Simulation summary

Calculations on Fe3Co4Pd [Pm] (+1.5% biaxial strain in the (001) plane) with r²SCAN yield a total magnetic moment per atom of 2.00 μB per atom. Calculations on tetragonal FePd$_9$Zn$_2$ [P4/mmm, #123] with r²SCAN yield a total magnetic moment per atom of 0.41 μB per atom.